Relaxed structures from a DFT study of Ru at the Σ3 (112)[1-10] symmetric tilt grain boundary in bcc W

They can include metastable forms and reference structures, such as a clean host or a free molecule. Learned potentials proposed many of the starting structures, and made any amorphous part.

A periodic cell (1 Ru and 119 W atoms), relaxed in r2SCAN with the first 18 atoms held:
120
Lattice="8.9633 0 0 4.4816 8.2333 0 0 0 26.0521" pbc="T T T"
W 4.482 0.479 0
W 8.963 0.479 0
W 4.482 3.223 0
W 8.963 3.223 0
W 4.482 5.967 0
W 8.963 5.967 0
W 2.241 2.288 1.37
W 6.722 2.288 1.37
W 6.722 5.033 1.37
W 11.204 5.033 1.37
W 6.722 7.777 1.37
W 11.204 7.777 1.37
W 2.241 2.288 24.682
W 6.722 2.288 24.682
W 6.722 5.033 24.682
W 11.204 5.033 24.682
W 6.722 7.777 24.682
W 11.204 7.777 24.682
W 4.481 1.379 2.634
W 8.963 1.379 2.634
W 4.482 4.124 2.634
W 8.963 4.124 2.634
W 4.482 6.868 2.634
W 8.963 6.868 2.635
W 2.241 0.449 3.931
W 6.722 0.449 3.932
W 2.241 3.195 3.932
W 6.722 3.194 3.932
W 6.722 5.94 3.933
W 11.205 5.94 3.932
W 4.482 2.282 5.22
W 8.964 2.283 5.22
W 4.482 5.026 5.22
W 8.963 5.026 5.221
W 4.482 7.773 5.222
W 8.963 7.772 5.221
W 2.242 1.372 6.518
W 6.723 1.371 6.518
W 2.242 4.115 6.517
W 6.724 4.115 6.517
W 6.724 6.857 6.518
W 11.205 6.857 6.518
W 4.484 0.458 7.815
W 8.965 0.455 7.809
W 4.484 3.203 7.815
W 8.966 3.201 7.82
W 4.484 5.948 7.813
W 8.966 5.947 7.818
W 2.239 2.289 9.107
W 6.728 2.289 9.107
W 6.725 5.033 9.104
W 11.206 5.032 9.105
W 6.722 7.783 9.102
W 11.209 7.783 9.103
W 4.484 1.365 10.401
W 8.967 1.371 10.413
W 4.484 4.106 10.393
W 8.965 4.104 10.404
W 4.484 6.856 10.404
W 8.966 6.856 10.402
W 2.24 0.455 11.669
W 6.728 0.456 11.669
W 2.232 3.193 11.67
W 6.736 3.192 11.669
W 6.727 5.937 11.657
W 11.204 5.937 11.657
Ru 8.962 2.229 13.026
W 4.484 2.272 13.026
W 4.484 5.012 13.025
W 8.966 5.019 13.026
W 4.482 7.727 13.025
W 8.964 7.75 13.026
W 2.24 0.462 14.383
W 6.727 0.461 14.384
W 2.232 3.199 14.381
W 6.735 3.198 14.382
W 6.727 5.942 14.395
W 11.203 5.942 14.395
W 8.966 1.374 15.638
W 8.965 4.108 15.648
W 4.484 6.859 15.647
W 8.965 6.859 15.65
W 4.483 1.369 15.65
W 4.484 4.109 15.659
W 2.239 2.293 16.945
W 6.729 2.293 16.945
W 6.725 5.036 16.947
W 11.206 5.036 16.947
W 6.722 7.786 16.949
W 11.209 7.787 16.949
W 4.484 0.461 18.237
W 8.965 0.457 18.242
W 4.484 3.205 18.237
W 8.965 3.203 18.231
W 8.966 5.949 18.234
W 4.484 5.95 18.238
W 2.242 1.374 19.533
W 6.723 1.374 19.533
W 2.242 4.117 19.535
W 6.723 4.117 19.534
W 6.723 6.859 19.534
W 11.204 6.859 19.534
W 4.481 2.284 20.832
W 8.963 2.285 20.832
W 4.481 5.028 20.832
W 8.963 5.028 20.831
W 4.481 7.775 20.83
W 8.963 7.774 20.831
W 2.24 0.451 22.12
W 6.722 0.451 22.12
W 2.24 3.196 22.12
W 6.721 3.195 22.12
W 6.721 5.941 22.119
W 11.204 5.942 22.119
W 4.481 1.38 23.418
W 8.963 1.38 23.417
W 4.481 4.125 23.418
W 8.963 4.126 23.418
W 4.481 6.869 23.418
W 8.963 6.869 23.417

A periodic cell (1 Ru and 119 W atoms), relaxed in r2SCAN with the first 18 atoms held:
120
Lattice="8.9633 0 0 4.4816 8.2333 0 0 0 26.0521" pbc="T T T"
W 4.482 0.479 0
W 8.963 0.479 0
W 4.482 3.223 0
W 8.963 3.223 0
W 4.482 5.967 0
W 8.963 5.967 0
W 2.241 2.288 1.37
W 6.722 2.288 1.37
W 6.722 5.033 1.37
W 11.204 5.033 1.37
W 6.722 7.777 1.37
W 11.204 7.777 1.37
W 2.241 2.288 24.682
W 6.722 2.288 24.682
W 6.722 5.033 24.682
W 11.204 5.033 24.682
W 6.722 7.777 24.682
W 11.204 7.777 24.682
W 4.481 1.383 2.634
W 8.962 1.383 2.634
W 4.481 4.128 2.635
W 8.962 4.128 2.635
W 4.481 6.871 2.633
W 8.963 6.871 2.633
W 2.239 0.457 3.931
W 6.721 0.457 3.931
W 2.24 3.202 3.932
W 6.721 3.2 3.932
W 6.721 5.947 3.932
W 11.203 5.946 3.934
W 4.48 2.293 5.222
W 8.961 2.293 5.222
W 4.481 5.037 5.222
W 8.96 5.037 5.221
W 4.48 7.783 5.221
W 8.962 7.783 5.221
W 2.24 1.385 6.52
W 6.721 1.384 6.517
W 6.721 4.13 6.517
W 11.203 4.127 6.522
W 6.721 6.871 6.516
W 11.203 6.872 6.518
W 4.477 0.473 7.819
W 8.966 0.473 7.819
W 4.48 3.22 7.818
W 8.963 3.22 7.817
W 4.48 5.964 7.816
W 8.964 5.964 7.816
W 2.239 2.301 9.109
W 6.721 2.313 9.093
W 6.721 5.058 9.11
W 11.203 5.059 9.109
W 6.722 7.796 9.091
W 11.203 7.8 9.105
W 4.486 1.385 10.4
W 8.956 1.386 10.4
W 4.478 4.127 10.4
W 8.964 4.126 10.4
W 4.5 6.883 10.408
W 8.941 6.882 10.408
Ru 2.238 0.517 11.602
W 6.721 0.47 11.647
W 2.239 3.227 11.662
W 6.721 3.215 11.668
W 6.721 5.962 11.674
W 11.202 5.97 11.668
W 4.454 2.253 13.006
W 8.985 2.254 13.007
W 4.481 5.006 13.029
W 8.958 5.005 13.029
W 4.48 7.733 13.036
W 8.961 7.733 13.037
W 2.239 0.429 14.319
W 6.72 0.442 14.379
W 2.238 3.195 14.394
W 6.72 3.172 14.39
W 6.72 5.922 14.4
W 11.201 5.924 14.397
W 4.469 1.349 15.646
W 8.972 1.349 15.646
W 4.481 6.844 15.645
W 8.96 6.844 15.645
W 4.481 4.091 15.655
W 8.96 4.091 15.656
W 2.239 2.27 16.939
W 6.721 2.275 16.948
W 6.721 7.766 16.945
W 11.203 7.771 16.946
W 6.721 5.021 16.953
W 11.203 5.025 16.953
W 4.48 0.447 18.234
W 8.963 0.447 18.234
W 4.481 3.192 18.238
W 8.963 3.192 18.238
W 4.478 5.936 18.238
W 8.964 5.936 18.238
W 2.239 1.362 19.532
W 6.721 1.362 19.532
W 2.239 4.104 19.533
W 6.721 4.106 19.534
W 6.721 6.851 19.531
W 11.202 6.851 19.535
W 4.48 2.276 20.832
W 8.96 2.276 20.831
W 4.48 5.021 20.831
W 8.96 5.021 20.831
W 4.479 7.766 20.83
W 8.961 7.766 20.83
W 2.239 0.445 22.118
W 6.721 0.445 22.12
W 2.239 3.19 22.12
W 6.72 3.189 22.12
W 6.72 5.934 22.119
W 11.202 5.934 22.119
W 4.48 1.377 23.418
W 8.963 1.377 23.418
W 4.48 4.122 23.419
W 8.962 4.122 23.419
W 4.481 6.866 23.418
W 8.962 6.866 23.418

A periodic cell (1 Ru and 119 W atoms), relaxed in r2SCAN with the first 18 atoms held:
120
Lattice="8.9633 0 0 4.4816 8.2333 0 0 0 26.0521" pbc="T T T"
W 4.482 0.479 0
W 8.963 0.479 0
W 4.482 3.223 0
W 8.963 3.223 0
W 4.482 5.967 0
W 8.963 5.967 0
W 2.241 2.288 1.37
W 6.722 2.288 1.37
W 6.722 5.033 1.37
W 11.204 5.033 1.37
W 6.722 7.777 1.37
W 11.204 7.777 1.37
W 2.241 2.288 24.682
W 6.722 2.288 24.682
W 6.722 5.033 24.682
W 11.204 5.033 24.682
W 6.722 7.777 24.682
W 11.204 7.777 24.682
W 4.482 1.38 2.632
W 8.963 1.38 2.633
W 4.481 4.124 2.633
W 8.964 4.125 2.634
W 4.481 6.87 2.635
W 8.963 6.869 2.635
W 2.241 0.453 3.931
W 6.722 0.453 3.931
W 2.241 3.196 3.931
W 6.722 3.196 3.931
W 6.721 5.94 3.931
W 11.206 5.94 3.931
W 4.482 2.285 5.218
W 8.963 2.285 5.221
W 4.482 5.03 5.218
W 8.963 5.025 5.224
W 4.482 7.773 5.219
W 8.963 7.774 5.219
W 2.238 1.373 6.519
W 6.726 1.373 6.518
W 2.241 4.118 6.518
W 6.725 4.118 6.518
W 6.724 6.862 6.515
W 11.204 6.862 6.515
W 4.484 0.462 7.812
W 8.966 0.458 7.803
W 4.484 3.209 7.807
W 8.966 3.192 7.827
W 4.484 5.955 7.814
W 8.965 5.957 7.817
W 2.253 2.298 9.095
W 6.715 2.298 9.095
W 6.729 5.04 9.097
W 11.201 5.039 9.098
W 6.707 7.799 9.105
W 11.223 7.799 9.105
W 4.484 1.363 10.393
Ru 8.966 1.385 10.405
W 4.483 4.104 10.396
W 8.965 4.118 10.391
W 4.483 6.847 10.392
W 8.965 6.864 10.398
W 2.227 3.182 11.641
W 6.739 3.181 11.641
W 2.24 0.453 11.663
W 6.726 0.453 11.664
W 6.721 5.947 11.651
W 11.208 5.947 11.651
W 4.482 2.259 13.015
W 8.963 2.27 13.036
W 4.482 5 13.015
W 8.964 5.005 13.015
W 8.963 7.746 13.027
W 4.483 7.759 13.007
W 2.245 0.447 14.385
W 6.72 0.446 14.384
W 2.235 3.196 14.379
W 6.73 3.196 14.379
W 6.722 5.94 14.388
W 11.206 5.94 14.388
W 8.964 1.362 15.642
W 4.483 1.364 15.651
W 4.483 4.105 15.651
W 8.964 4.109 15.657
W 8.964 6.849 15.655
W 4.482 6.851 15.652
W 2.243 2.289 16.948
W 6.723 2.289 16.948
W 6.723 5.034 16.947
W 11.206 5.033 16.947
W 6.722 7.78 16.949
W 11.207 7.779 16.949
W 4.483 0.458 18.238
W 8.965 0.457 18.238
W 4.483 3.203 18.236
W 8.965 3.201 18.236
W 4.483 5.947 18.237
W 8.965 5.948 18.239
W 2.241 1.371 19.534
W 6.723 1.371 19.534
W 2.242 4.114 19.534
W 6.722 4.114 19.534
W 6.723 6.859 19.534
W 11.204 6.859 19.533
W 4.481 2.283 20.831
W 8.963 2.283 20.832
W 4.481 5.028 20.831
W 8.963 5.027 20.831
W 4.481 7.772 20.831
W 8.963 7.772 20.832
W 2.24 0.45 22.119
W 6.722 0.45 22.119
W 2.24 3.194 22.12
W 6.722 3.195 22.12
W 6.722 5.939 22.12
W 11.203 5.939 22.12
W 4.481 1.379 23.418
W 8.963 1.379 23.418
W 4.481 4.124 23.418
W 8.963 4.124 23.418
W 4.481 6.869 23.418
W 8.963 6.868 23.418

A slab (1 Ru and 119 W atoms), relaxed in r2SCAN with the first 18 atoms held:
120
Lattice="8.9633 0 0 4.4816 8.2333 0 0 0 37.33" pbc="T T F"
W 2.239 2.252 17.942
W 6.721 2.252 17.942
W 6.721 4.997 17.942
W 11.203 4.997 17.942
W 6.721 7.741 17.942
W 11.203 7.741 17.942
W 4.48 0.487 19.323
W 8.961 0.487 19.323
W 4.48 3.231 19.323
W 8.962 3.231 19.323
W 4.48 5.976 19.323
W 8.962 5.976 19.323
W 2.239 2.33 20.679
W 6.721 2.33 20.679
W 6.721 5.074 20.679
W 11.203 5.074 20.679
W 6.721 7.819 20.679
W 11.203 7.819 20.679
W 4.489 2.191 6.504
W 8.97 2.191 6.504
W 4.488 4.935 6.504
W 8.97 4.935 6.504
W 4.488 7.68 6.504
W 8.97 7.68 6.504
W 2.246 0.423 7.601
W 6.728 0.423 7.601
W 2.246 3.167 7.601
W 6.728 3.167 7.601
W 6.728 5.912 7.601
W 11.21 5.912 7.601
W 4.486 1.379 8.912
W 8.968 1.379 8.912
W 4.486 4.124 8.912
W 8.968 4.124 8.912
W 4.486 6.868 8.912
W 8.968 6.868 8.912
W 2.244 2.278 10.196
W 6.725 2.278 10.196
W 6.725 5.023 10.196
W 11.207 5.023 10.196
W 6.725 7.767 10.196
W 11.207 7.767 10.196
W 4.484 0.437 11.521
W 8.966 0.437 11.521
W 4.484 3.182 11.521
W 8.966 3.182 11.521
W 4.484 5.926 11.521
W 8.966 5.926 11.521
W 2.242 1.342 12.796
W 6.724 1.342 12.796
W 2.242 4.087 12.796
W 6.724 4.087 12.796
W 6.724 6.831 12.796
W 11.205 6.831 12.796
W 4.482 2.266 14.096
W 8.964 2.266 14.096
W 4.482 5.011 14.096
W 8.963 5.011 14.096
W 4.482 7.755 14.096
W 8.963 7.755 14.096
W 2.241 0.427 15.376
W 6.722 0.427 15.376
W 2.241 3.171 15.376
W 6.722 3.171 15.376
W 6.722 5.915 15.376
W 11.204 5.916 15.376
W 4.481 1.355 16.684
W 8.962 1.355 16.684
W 4.481 4.099 16.685
W 8.963 4.099 16.685
W 4.481 6.843 16.684
W 8.963 6.843 16.684
W 4.481 1.416 21.954
W 8.962 1.416 21.954
W 4.481 4.161 21.956
W 8.962 4.161 21.956
W 4.48 6.905 21.954
W 8.963 6.905 21.954
W 2.239 0.495 23.249
W 6.721 0.496 23.249
W 2.24 3.24 23.248
W 6.721 3.238 23.248
W 6.721 5.984 23.247
W 11.203 5.986 23.249
W 4.48 2.316 24.536
W 8.962 2.317 24.536
W 4.482 5.061 24.535
W 8.96 5.061 24.536
W 4.48 7.806 24.534
W 8.962 7.806 24.534
W 2.241 1.415 25.813
W 6.722 1.412 25.812
W 6.722 4.156 25.814
W 11.203 4.155 25.815
W 6.722 6.9 25.813
W 11.203 6.902 25.816
W 4.474 0.509 27.147
W 8.969 0.509 27.147
W 4.478 3.253 27.141
W 8.966 3.253 27.142
W 4.479 5.997 27.135
W 8.965 5.997 27.135
W 2.241 2.354 28.418
W 6.722 2.35 28.416
W 6.723 5.101 28.429
W 11.204 5.1 28.423
W 6.723 7.829 28.403
W 11.204 7.846 28.424
W 4.477 4.145 29.736
W 8.968 4.145 29.737
W 4.486 6.887 29.726
W 8.958 6.886 29.726
W 4.483 1.404 29.759
W 8.963 1.403 29.759
Ru 2.242 0.445 30.729
W 6.723 0.436 30.828
W 2.242 3.175 30.823
W 6.723 3.164 30.819
W 6.722 5.906 30.834
W 11.204 5.92 30.817

A slab (1 Ru and 120 W atoms), relaxed in r2SCAN with the first 18 atoms held:
121
Lattice="8.9633 0 0 4.4816 8.2333 0 0 0 37.33" pbc="T T F"
W 2.239 2.252 17.942
W 6.721 2.252 17.942
W 6.721 4.997 17.942
W 11.203 4.997 17.942
W 6.721 7.741 17.942
W 11.203 7.741 17.942
W 4.48 0.487 19.323
W 8.961 0.487 19.323
W 4.48 3.231 19.323
W 8.962 3.231 19.323
W 4.48 5.976 19.323
W 8.962 5.976 19.323
W 2.239 2.33 20.679
W 6.721 2.33 20.679
W 6.721 5.074 20.679
W 11.203 5.074 20.679
W 6.721 7.819 20.679
W 11.203 7.819 20.679
W 4.489 2.187 6.504
W 8.971 2.187 6.504
W 4.489 4.931 6.504
W 8.971 4.931 6.504
W 4.489 7.676 6.504
W 8.971 7.676 6.504
W 2.247 0.419 7.601
W 6.729 0.419 7.601
W 2.247 3.163 7.601
W 6.729 3.163 7.601
W 6.729 5.908 7.601
W 11.21 5.908 7.601
W 4.487 1.376 8.912
W 8.968 1.376 8.912
W 4.487 4.12 8.912
W 8.968 4.12 8.912
W 4.487 6.864 8.912
W 8.968 6.864 8.912
W 2.244 2.275 10.196
W 6.726 2.275 10.196
W 6.726 5.02 10.196
W 11.207 5.02 10.196
W 6.726 7.764 10.196
W 11.207 7.764 10.196
W 4.485 0.434 11.521
W 8.966 0.434 11.521
W 4.485 3.179 11.521
W 8.966 3.179 11.521
W 4.485 5.923 11.521
W 8.966 5.923 11.521
W 2.243 1.34 12.796
W 6.724 1.34 12.796
W 2.243 4.085 12.796
W 6.724 4.084 12.796
W 6.724 6.829 12.796
W 11.206 6.829 12.796
W 4.482 2.264 14.095
W 8.964 2.264 14.095
W 4.482 5.009 14.096
W 8.964 5.009 14.096
W 4.482 7.753 14.095
W 8.964 7.753 14.096
W 2.241 0.426 15.375
W 6.723 0.426 15.375
W 2.241 3.17 15.376
W 6.722 3.17 15.376
W 6.723 5.914 15.376
W 11.204 5.914 15.376
W 4.481 1.354 16.685
W 8.963 1.354 16.684
W 4.481 4.098 16.684
W 8.963 4.098 16.684
W 4.481 6.843 16.684
W 8.963 6.843 16.684
W 4.481 1.416 21.955
W 8.962 1.415 21.953
W 4.481 4.159 21.956
W 8.963 4.16 21.953
W 4.481 6.903 21.951
W 8.963 6.904 21.954
W 2.24 3.238 23.25
W 6.721 3.239 23.25
W 6.722 5.983 23.248
W 11.204 5.983 23.248
W 2.24 0.493 23.25
W 6.722 0.493 23.25
W 4.481 2.315 24.539
W 8.963 2.32 24.531
W 4.481 5.06 24.536
W 8.963 5.06 24.535
W 4.481 7.806 24.535
W 8.963 7.807 24.538
W 2.244 1.41 25.815
W 6.72 1.411 25.815
W 6.723 4.155 25.819
W 11.206 4.155 25.818
W 6.729 6.896 25.818
W 11.197 6.895 25.818
W 8.964 0.492 27.102
W 4.483 3.246 27.143
W 8.964 3.25 27.133
W 4.483 5.991 27.128
W 8.964 5.994 27.138
W 4.483 0.507 27.152
W 2.234 2.347 28.421
W 6.732 2.347 28.421
W 6.716 5.09 28.428
W 11.213 5.09 28.428
W 6.728 7.839 28.422
W 11.202 7.839 28.422
W 8.965 1.351 29.708
W 8.965 4.167 29.742
W 4.484 6.874 29.71
W 8.964 6.887 29.747
W 4.484 1.406 29.767
W 4.484 4.133 29.769
W 6.705 5.918 30.835
W 11.226 5.918 30.835
W 2.207 0.421 30.852
W 6.763 0.416 30.851
W 2.194 3.172 30.863
W 6.777 3.174 30.863
Ru 8.962 2.292 31.946
